formula; symmetry; functional; remark; result
PbSiGe6; Amm2, orthorhombic; SevenNet-0 (machine-learned potential); -; "transverse speed of sound in a polycrystal 1.432 km/s; elastic Debye temperature 163.1 K"
IrNiSi2; Pmm2, orthorhombic; MACE-MPA-0 (machine-learned potential); without LO-TO splitting; highest zone-center phonon 341 cm-1